Ta7Pt [I4/mmm, no. 139], uniaxial [100] strain of -1% | LDA (VWN) | electronic DOS in a window of about ±0.2 eV centered on the Fermi energy 0.700 states/eV per atom
Zr2N2Te [P63/mmc] | rev-vdW-DF2 | electronic DOS in a window of about ±0.2 eV centered on the Fermi energy 0.116 states/eV per atom